DFT results

According to HSE06, Sn₂Au₈SiGeSb₄ (C2/m) (remark: doubtful: the cell and its end members may not have kept one structure) has a ΔE_mix vs. Imma Au₄SnGeSb₂ and Imma Au₄SnSiSb₂ of 0.670 meV atom⁻¹.